Computed values

| Formula | Case | Theory | Remark | Distance between the nitrogen solute and its closest hafnium neighbor [angstrom] | Distance between the nitrogen solute and its closest oxygen neighbor [angstrom] | q_Bader of the N solute [e] | Atomic volume of the N solute (Voronoi) [Å³] |
|---|---|---|---|---|---|---|---|
| (101) twin boundary in monoclinic HfO₂ with N substituted on an O site | most stable site, charge -1, one solute atom per 0.82 nm² | r2SCAN meta-GGA | no finite-size charge correction | 2.09 | 2.62 | -1.79 | 13.2 |